DFT results

## rhombohedral GeBi₂SeTe₃ [R3m], nanosheet, thickness 1 layer
PET-MAD-S 1.6 (machine-learned potential) results
remark: doubtful: it includes the strain energy of another functional's geometry
formation energy per atom: -0.2 eV per atom

## monoclinic ordered Hf₀.₅Zr₀.₅S₂ (010) [P2₁/c], 6.3 Å thick film
PBEsol results
γ_surf: 0.5 J m⁻²

## monoclinic Cd₃HgTeS₃ [Cm]
SevenNet-l3i5 (machine-learned potential) results
transverse sound velocity v_t of the polycrystalline aggregate: 1.562 km s⁻¹
Debye temperature from elastic constants: 171.2 K

## orthorhombic Ga₃NAs₂ (100) [Imm2], 5.6 Å thick film
r2SCAN+D4 results
E_vac − E_CBM: 4.5 eV

## orthorhombic ordered W₀.₈Mo₀.₂ [Fmmm]
PBE results
V/N: 16 Å³ per atom

## monoclinic FeTaO₄ [P2₁/c]
MACE-MPA-0 (machine-learned potential) results
remark: not the ground state
Hill-averaged shear modulus G_H: 92.92 GPa
Hill-averaged Young's modulus: 239.2 GPa
ν_VRH: 0.287
isotropic aggregate V_P: 6.558 km s⁻¹
transverse sound velocity v_t of the polycrystalline aggregate: 3.584 km s⁻¹
Debye temperature from elastic constants: 527.1 K

## orthorhombic WTiRu₂O₈ [Cmm2], F_O center (site 1 of 4), 3.12% F doping
PBE results
remark: doubtful: the average over energy may be far from the value at the Fermi level itself, and can even change the other way
mean density of states in a window of roughly ±0.4 eV centred on E_F: 0.372 states/eV per atom

## orthorhombic ordered Cd₀.₅Zn₀.₅Te (100) [Pmn2₁], 9.0 Å thick film
RPBE results
E_vac − E_CBM: 3.4 eV